Simulation summary

With r2SCAN+rVV10, we obtain for a ZrSSe/ZrS2 van der Waals bilayer in AbC AbC stacking, upper ZrSSe layer with Se facing ZrS2, S facing vacuum and Zr in between (sites lettered from the bottom, anions in capitals, strained to a common lattice) (remark: not checked against measurements) a d_int (distance between the layers' facing atomic planes) of 3.045 Å, an electrostatic potential of the top vacuum region relative to the bottom one of 42.3 mV, an interlayer shear mode of rigid layers of 19.6 1/cm, an out-of-plane rigid-layer mode frequency of 37.5 1/cm and an interlayer charge transfer (electrons moved from the lower to the upper layer) of -0.12 ×10¹² cm⁻².